DFT results

## C32H24Br4N8O10Zn (P-1)
r2SCAN+rVV10 shifted to the HSE06 gap results
refractive index at 52° from [001] at a wavelength of 589 nm: 1.61
refractive index at 589 nm in a direction 29° from the b axis: 1.97
RI at 589 nm (vibration direction 26° from a): 2.16